DFT results

r²SCAN+D3(BJ)-ATM predicts that the (1 0 0) face of orthorhombic Ag₃AsS₄ (Pmn2₁) (3.9 Å film) has an E_surf of 0.55 J m⁻².

PET-OMAD-S (machine-learned potential) gives the (0 0 1) face of tetragonal intermetallic PtPd₄Cu₄ (I4/mmm) (3.7 Å film) an E_surf of 1.81 J m⁻².

PET-MAD-S 1.6 (machine-learned potential) predicts that the (1 0 0) face of monoclinic CsTaSBr₄ (C2) (5.6 Å film) has an E_surf of 0.05 J m⁻².

PBEsol predicts that the (11-20) face of rhombohedral Mg₂Zn₃STe₄ (R3m) (8.6 Å film) has an E_surf of 0.34 J m⁻².

LDA gives the (0 0 1) face of wolframite-type GaTaO₄ (7.4 Å film) (remark: doubtful: it includes the strain energy of another functional's geometry) an E_surf of 1.87 J m⁻².

r²SCAN gives the (1 1 0) face of orthorhombic intermetallic W₂MoCo₃ (Pmm2) (6.4 Å film) an E_surf of 2.75 J m⁻².

PET-OMat-S (machine-learned potential) gives the (1 1 0) face of tetragonal intermetallic Ca₅Mg₄Y (P4/mmm) (5.5 Å film) an E_surf of 0.45 J m⁻².

PET-MAD-S 1.6 (machine-learned potential) predicts that the (110) surface of RhPt5Pd4 (P4/mmm) (7.8 Å film) has an E_surf of 1.96 J m⁻².

LDA gives the (11-20) face of trigonal Al₄AsSb₃ (P3m1) (4.3 Å film) (remark: doubtful: it includes the strain energy of another functional's geometry) an E_surf of 0.61 J m⁻².

N12 predicts that the (10-10) face of hexagonal intermetallic Hf₃Co₂Au₃ (P-62m) (12.0 Å film) (remark: doubtful: it includes the strain energy of another functional's geometry) has an E_surf of 2.40 J m⁻².

optB88-vdW gives the (11-20) face of hexagonal TaMo₂CN₂ (P-6m2) (8.7 Å film) (remark: doubtful: it includes the strain energy of another functional's geometry) an E_surf of 3.08 J m⁻².

HSE06 gives the (1 1 0) face of tetragonal intermetallic TiNi₂Ga (P4/mmm) (4.3 Å film) (remark: doubtful: it includes the strain energy of another functional's geometry) an E_surf of 1.40 J m⁻².